Crystal	Symmetry	Method	Remark	Energy of formation [eV per atom]
RuPdNi$_{2}$Si$_{8}$	P4/mmm, no. 123	DFT-r2SCAN	-	-0.3
RhRu	Pm$\bar{3}$m, no. 221	TPSS	-	0.5
BaZn	R-3m	DFT-HSE06	doubtful: it includes the strain energy of another functional's geometry	-0.2
La2AgCuSi2	P-6m2	vdW-DF3-opt2	-	-0.6
Sc3Co2Ga	P4/mmm	SevenNet-l3i5 (machine-learned potential)	-	-0.5
Ba2CdO3	Immm	DFT (LDA)	doubtful: it includes the strain energy of another functional's geometry	-2.4
La$_{4}$Y$_{2}$SnSiC$_{2}$	I4/mmm, no. 139	PET-MAD-S 1.6 (machine-learned potential)	-	-0.6
Sc2NO	R-3m	DFT-r2SCAN	-	-2.8
MgScGa$_{2}$	P4/mmm, no. 123	DFT-r2SCAN	-	-0.5
Pt$_{7}$Ni	Fm$\bar{3}$m, no. 225	DFT (LDA)	-	0.0
Sn$_{3}$S$_{2}$Se$_{4}$	P$\bar{3}$m1, no. 164	TM	doubtful: it includes the strain energy of another functional's geometry	-0.5
Ba4CaBi2O2	P4/mmm	MACE-MPA-0 (machine-learned potential)	-	-1.7
Sr$_{2}$ThLi$_{2}$Se$_{5}$	C2/m, no. 12	DFT-HSE06	-	-1.9
ZnCd$_{3}$P$_{8}$	P1, no. 1	DFT-r2SCAN	-	-0.2
HfZr2O6	Cm	BLYP	doubtful: it includes the strain energy of another functional's geometry	-3.6
W$_{2}$Mo$_{2}$SiGe$_{7}$	I4mm, no. 107	r²SCAN+rVV10	doubtful: it includes the strain energy of another functional's geometry	-0.1